Computed values

RPBE//rev-vdW-DF2 predicts that Ru(cyclo[C(C(CH3)2)CHCHC(CH3)CHCH]) adsorbed on Ru(10-11) (remark: the same calculation in rev-vdW-DF2 missed its lab check) has a formation energy (against Ru(s), CH4(g) and H2(g)) of 10.48 eV.
rev-vdW-DF2 gives c-CH(O)CH$_{2}$CH$_{2}$CHCHCH/Mo(110) (remark: this method missed its lab check) a formation energy (against H2O(g), CH4(g) and H2(g)) of 3.37 eV.